Simulation summary

At the r2SCAN meta-GGA level, Ti2ZnIn in P4/mmm shows a heat of formation of -0.26 eV/atom.
According to r2SCAN meta-GGA, VNbPbO6 in P3 has a nearest-neighbour bond length d(V–O) of 1.74 angstrom, a nearest-neighbour bond length d(Nb–O) of 1.88 angstrom and a nearest-neighbour bond length d(Pb–O) of 2.45 angstrom.
According to r2SCAN meta-GGA, Pd4Au3Pb in I4/mmm has an optical reflectivity R at 450 nm of 53 %, an optical reflectivity R at 550 nm of 58 %, an optical reflectivity R at 633 nm of 60 % and an optical reflectivity R at 650 nm of 59 %.
At the r2SCAN meta-GGA level, CsCeReN4 in P21/m shows an a-axis hole effective mass of 3.0 m₀, a hole effective mass along the b axis of 4.6 m₀ and a m_h* (⊥ ab plane) of 9.9 m₀.
At the r²SCAN+rVV10 level, Cu2BiTlCl6 in R-3 shows a cell volume per atom of 28.0 A^3/atom.
According to r2SCAN meta-GGA, InPd4Mg2Y in R-3m has a real dielectric function ε_1(633 nm) of -7.8 and an Im(ε) at 633 nm of 13.
At the r²SCAN+rVV10 level, Sr3Cu2O4Br2 in I4/mmm shows an electron effective mass of 0.96 m₀.
According to r²SCAN+U+rVV10 shifted to the HSE06 gap, VO(HPO4)·2H2O in P21/c has an optical absorption edge at 1 μm⁻¹ (direct transitions only) of 5.16 eV, a computed absorption threshold measured from the band-gap energy of 1.61 eV, an optical absorption edge at 10 μm⁻¹ (direct transitions only) of 5.66 eV, an α_direct at λ = 589 nm of 0.00 per μm and a photovoltaic efficiency limit of a 0.5 μm film from direct optical transitions of 0.3 %.
At the r²SCAN+rVV10 level, C10H14AgNO6S in P21 shows an E_hull of 179 meV per atom, a cohesive energy of the solid of 4.63 eV/atom and a crystal density of 2.08 g/cc.
At the r2SCAN meta-GGA level, Ir12RhCo3 in P4/mmm shows a N(E_F) with SOC of 0.88 per eV per atom and an atomisation energy per atom including spin-orbit effects of 5.97 eV/atom.
According to r²SCAN+U, VHfMg2O6 in P1 has an electron DOS mass m_de of 9.4 m₀, a conduction band effective density of states N_c at 300 K of 7.3e+20 cm⁻³, an energy offset of the next same-spin conduction band of 0.06 eV, an energy separation to the opposite-spin conduction band minimum of 0.75 eV, a hole eff. mass of 6.4 m₀ and a hole DOS mass m_dh of 8.6 m₀.
At the r2SCAN meta-GGA level, SrGaZr2N4 in Cmcm shows an EFG V_zz (Sr) of -2.30 ×10²¹ V/m², an EFG asymmetry (Sr) of 0.21, a Sr NQCC (absolute value) of 17.0 MHz, a highest Sr NQR frequency of 2.82 MHz, an EFG V_zz (Ga) of 2.36 ×10²¹ V/m² and an EFG asymmetry (Ga) of 0.91.